Simulation summary

We ran LDA on AuBe [Pm-3m] and found that its density of states within about 0.2 eV of the Fermi level is 0.230 states/eV per atom, its mean Fermi velocity is 13.24 10⁵ m/s, its shear modulus (Hill average) is 55.68 GPa, its Young's modulus (Hill average) is 151.4 GPa and its energy relative to the P213 structure is 36.74 meV/atom.
When HfCo2 [Fd-3m] (under 9 GPa pressure) is calculated with PBE, the density of states within about 0.2 eV of the Fermi level is 1.343 states/eV per atom.